First-principles data

| compound | case | theory | remark | result |
|---|---|---|---|---|
| amorphous Si2N2O | H on N's site | HSE06 | this method missed its lab check in oxides; a learned potential made the glass; only 3 of 6 sites gave a value | trap level σ over sites (vertical transition 0 → +1, energies from Ev) 0.73 eV |
| amorphous zinc-tin-oxygen (20 at.% Zn, 20 at.% Sn and 60 at.% O) | point defect F_i | HSE06 | this method missed its lab check; a learned potential made the glass; only 3 of 6 sites gave a value | trap level σ over sites (vertical transition 0 → -1, energies from Ev) 0.20 eV |